DFT results

We ran transition-state theory on optB88-vdW//r2SCAN+rVV10 on the reaction Ru(chd)(CO)3 → C9H7O3Ru* + H* (by C-H scission; Ru(chd)(CO)3 = tricarbonyl(1,3-cyclohexadiene)ruthenium) at a full inhibitor layer of ethanol (bound by EtOH → C2H5O* + ½ H2; 5.7 per nm²), less one molecule per cell, on Ru(0001) (clean surface) (1.57 nm² slab cell, gas phase at 10 Pa) (remark: not checked against measurements; an unconfirmed saddle; assumes that the H is carried off; the inhibitors move aside, over an unknown barrier; with estimated vibrations) and found that its log10 of net reaction events per site per second at 150 °C, disregarding competing reactions is -7.2, its log10 of net reaction events per site per second at 250 °C, disregarding competing reactions is -6.6 and its log10 of net reaction events per site per second at 350 °C, disregarding competing reactions is -6.2.
When the reaction MoCl5 → MoCl4* + Cl* at a full inhibitor layer of trichloro(propyl)silane (bound by Si(nPr)Cl3 → SiC3H7* + 3 Cl*; 1.3 per nm²) on W(110) (clean surface) (1.48 nm² slab cell, gas phase at 10 Pa) is calculated with transition-state theory on r2SCAN+rVV10 (remark: not checked against measurements; from a constrained structure, not a true saddle; other bonds change too; the inhibitors move aside, over an unknown barrier; with estimated vibrations), the log10 of net reaction events per site per second at 250 °C, disregarding competing reactions is 4.1, the log10 of net reaction events per site per second at 400 °C, disregarding competing reactions is 4.1 and the log10 of net reaction events per site per second at 550 °C, disregarding competing reactions is 4.0.
When the reaction C4H10O3P* + H2O → BuPO3H2 + OH* at a full inhibitor layer of butylphosphonic acid (bound by BuPO3H2 + OH* → PC4H10O3* + H2O; 3.3 per nm²) on amorphous HfO2 with 6.7 OH per nm² (1.19 nm² cell, gas at 10 Pa) is calculated with transition-state theory on ωB97M-V//r2SCAN+rVV10 (remark: r2SCAN+rVV10 missed its lab check on layers' densities and losses; includes a rearrangement of the surface; one patch of a glass that a learned potential made; the loss may only thin the layer; the saddle may be that of another motion), the log10 of net reaction events per site per second at 150 °C, disregarding competing reactions is -18.1, the log10 of net reaction events per site per second at 250 °C, disregarding competing reactions is -12.9, the log10 of net reaction events per site per second at 350 °C, disregarding competing reactions is -9.3 and the log10 of net reaction events per site per second at 450 °C, disregarding competing reactions is -6.7.
We ran transition-state theory on rev-vdW-DF2//r2SCAN+rVV10 on the reaction O-H* + HfCp2Cl2 → O-Hf(C5H5)2Cl* + HCl (HfCp2Cl2 = dichlorobis(cyclopentadienyl)hafnium) at a full inhibitor layer of bis(dimethylamino)dimethylsilane (bound by SiMe2(NMe2)2 + H* → SiC4H12N* + C2H7N; 2.1 per nm²), less one molecule per cell, on amorphous SiO2 film surface with an areal OH density of 4.1/nm² (1.45 nm² slab cell, gas phase at 10 Pa) (remark: not checked against measurements; one patch of a glass that a learned potential made; the reference layer relaxed to a lower form; the slab has a lower form; with estimated vibrations) and found that its log10 of net reaction events per site per second at 150 °C, disregarding competing reactions is -8.0, its log10 of net reaction events per site per second at 250 °C, disregarding competing reactions is -6.9 and its log10 of net reaction events per site per second at 350 °C, disregarding competing reactions is -6.1.
We ran transition-state theory on rev-vdW-DF2//r2SCAN+rVV10 on the reaction [C5H7O2]* + RuCpEt(CO)2 → [C5H7O2]Ru(C5H5)Et(CO)* + CO (RuCpEt(CO)2 = dicarbonyl(cyclopentadienyl)(ethyl)ruthenium) at a full inhibitor layer of acetylacetone (enol) (bound by Hacac + NH2* → C5H7O2* + NH3; 3.4 per nm²), less one molecule per cell, on a-Si3N4 with 4.3 NH2/nm² and 4.3 NH/nm² (1.16 nm² slab cell, gas phase at 10 Pa) (remark: not checked against measurements; an unconfirmed saddle; its edge-sharing tetrahedra may be unusually reactive; one patch of a glass that a learned potential made; the separated products may be too high; the slab has a lower form; with estimated vibrations) and found that its log10 of net reaction events per site per second at 150 °C, disregarding competing reactions is -22.2, its log10 of net reaction events per site per second at 250 °C, disregarding competing reactions is -18.5 and its log10 of net reaction events per site per second at 350 °C, disregarding competing reactions is -15.9.
When the reaction HCOOH → O2CH* + H* (by O-H scission) on bare Cu(111) (0.88 nm² cell, gas at 10 Pa) is calculated with transition-state theory on optB88-vdW//r2SCAN+rVV10 (remark: r2SCAN+rVV10 missed its lab check on sticking probabilities; assumes that the H is carried off), the log10 of net reaction events per site per second at 150 °C, disregarding competing reactions is 0.3, the log10 of net reaction events per site per second at 250 °C, disregarding competing reactions is 0.5, the log10 of net reaction events per site per second at 350 °C, disregarding competing reactions is 0.6 and the log10 of net reaction events per site per second at 450 °C, disregarding competing reactions is 0.7.
When the reaction iPrOH → OiPr* + H* (by O-H scission, with the H going to the surface's N; iPrOH = isopropanol) on bare TiN(100) (1.16 nm² cell, gas at 10 Pa) is calculated with transition-state theory on rev-vdW-DF2//r2SCAN+rVV10 (remark: this method missed its lab check on sticking probabilities; its electronic state is in doubt; the product can fall back, so it assumes a further step that takes 1 s), the log10 of net reaction events per site per second at 150 °C, disregarding competing reactions is -4.7, the log10 of net reaction events per site per second at 250 °C, disregarding competing reactions is -6.2, the log10 of net reaction events per site per second at 350 °C, disregarding competing reactions is -7.2 and the log10 of net reaction events per site per second at 450 °C, disregarding competing reactions is -7.9.
We ran transition-state theory on r2SCAN+rVV10 on the reaction O-[C6H15Si]* + MoCl5 → O-MoCl4* + [C6H15Si]Cl at a full inhibitor layer of butyl(dimethylamino)dimethylsilane (bound by SiMe2(nBu)(NMe2) + H* → SiC6H15* + C2H7N; 2.7 per nm²) on amorphous Al2O3 film surface with an areal OH density of 7.2/nm² (1.11 nm² slab cell, gas phase at 10 Pa) (remark: not checked against measurements; an unconfirmed saddle; one patch of a glass that a learned potential made; the separated products may be too high; the slab has a lower form; with estimated vibrations) and found that its log10 of net reaction events per site per second at 250 °C, disregarding competing reactions is -14.6, its log10 of net reaction events per site per second at 400 °C, disregarding competing reactions is -11.9 and its log10 of net reaction events per site per second at 550 °C, disregarding competing reactions is -10.2.